Computed values

scandium oxysulfide (Sc₂O₂S) (space group P6₃/mmc, hexagonal) by r2SCAN meta-GGA -> bulk modulus B 151 GPa